crystal  system  functional  remark  solute binding energy relative to a substitutional site in bulk NiSi, negative if bound [eV]
Al replacing Ni at the (110) twin boundary in NiSi with the MnP structure  most open Ni substitutional site, solute coverage 1/0.68 nm⁻²  r²SCAN  not checked against measurements  -0.66